Simulation summary

formula & space group & case & theory & remark & electron affinity [eV] \\
\hline
gallium tantalum oxide GaTaO4 & I41/amd & (110) face, 6.8 Å thick & GGA-PBEsol & - & 4.48 \\
gallium selenide GaSe & - & 2D form & r²SCAN+D4 & - & 3.51 \\
SnPtS2Se2 & Pm & sheet, 2 layers & optB88-vdW & doubtful & 4.71 \\
rhombohedral BiI3 & R-3 & 2D form, 2-layer & LDA & - & 4.36 \\